| compound | space group | case | theory | remark | result |
|---|---|---|---|---|---|
| trigonal Nb3AlC2N2 | P3m1 | point defect N_C^0 (site 1 of 2), 32-atom supercell, elemental reference states | vdW-DF-cx | doubtful: it includes the strain energy of another functional's geometry | ΔE_f -2.44 eV |
| Ti6PdIn | Pm-3 | - | DFT-LDA | - | DOS near E_F (about ±0.4 eV) 1.326 states/eV per atom |
| monoclinic SrMg5Te2Se4 | C2 | - | G0W0+BSE | - | n at 589 nm including e–h interaction 2.748 |
| orthorhombic Cs2AgVS4 | Fddd | point defect W_V, substitution level 1/4 | r²SCAN | - | net μ_spin per cell 1.011 μB; largest local magnetic moment (spin contribution) 0.421 μB |
| rhombohedral RuCo3Cu (11-20) | R3m | slab thickness = 7.6 Å | r²SCAN | - | magnetic moment 1.17 μB/atom |
| triclinic ordered Ga0.7Al0.3 | P-1 | point defect Va_Ga^0 (site 2 of 4), calculated in a cell of 30 atoms | r²SCAN | - | DOS near E_F (about ±0.4 eV) 0.373 states/eV per atom |
| RbBeI3 | C2/m | (001) surface, 6.0 Å film | HISS | - | IP 6.82 eV |
| cubic W4Ir3RhNi16 | P-43m | - | GGA-PBEsol | - | E_f -0.12 eV per atom |
| rhombohedral Zr2InN | R-3m | - | GGA-PBEsol | - | E_f -1.19 eV per atom |
| Ca2Ag | I4/mcm | neutral Ca vacancy, 24-atom cell | GGA-PBEsol | - | DOS near E_F (about ±0.4 eV) 0.769 states/eV per atom |
| ScZrTi2P2 | I4mm | - | r²SCAN | - | atomic volume 16.5 Å³/atom |
| tetragonal Sc2SbTe (110) | P4/mmm | slab thickness = 11.6 Å | HSE | - | computed E_gap 0.00 eV |
| Sc2RuZn4 | P4/nmm | (100) surface, 6.7 Å film | r²SCAN | - | DOS near E_F (about ±0.2 eV) 0.439 states/eV per atom |
| InAl3N4 | R3m | - | GW (G0W0@r²SCAN) | - | computed widest DOS gap near the Fermi level E_F 2.650 eV; computed HOMO-LUMO gap 2.650 eV |
| Ta4CoSi | P4/mcc | (101) surface, 3.9 Å film | GGA-PBEsol | - | DOS near E_F (about ±0.2 eV) 1.034 states/eV per atom |
| rhombohedral Ta3WO6 | R3 | point defect Hf_Ta (site 3 of 3), substitution level 1/12 | GGA-PBEsol | - | DOS near E_F (about ±0.4 eV) 0.432 states/eV per atom |
| rhombohedral ScCu4P2 (11-20) | R-3m | slab thickness = 7.8 Å | r²SCAN+rVV10 | - | DOS near E_F (about ±0.2 eV) 0.210 states/eV per atom |
| tetragonal Zr5RuCo4 | P4/mmm | - | r²SCAN+rVV10 | doubtful: it includes the strain energy of another functional's geometry | E_f -0.41 eV per atom |
| tetragonal LaVNiP2 | I-4m2 | point defect Ni_V^0, calculated in a cell of 25 atoms | HSE | - | DOS near E_F (about ±0.4 eV) 0.315 states/eV per atom; spin polarisation in the vicinity of the Fermi level 32.26 %; net μ_spin per cell 5.825 μB; largest local magnetic moment (spin contribution) 1.571 μB |
| hexagonal V4GaC3 | P63/mmc | - | SevenNet-l3i5 (machine-learned potential) | - | E_f -0.55 eV per atom |
| tetragonal LuCuAs2 (100) | P4/nmm | slab thickness = 3.8 Å | HSE | doubtful | computed minimum direct energy gap 0.630 eV |
| InSbSe3 | - | point defect Va_Sb^0 in a sheet, calculated in a cell of 20 atoms | HSE | doubtful | electron work function 5.98 eV |
| MgPt6Pd | Fm-3m | - | r²SCAN | - | unit-cell parameter a 7.855 Å |
| tetragonal Zr5C2N3 | I4/mmm | point defect Va_C^0, calculated in a cell of 50 atoms | r²SCAN | - | DOS near E_F (about ±0.4 eV) 0.255 states/eV per atom |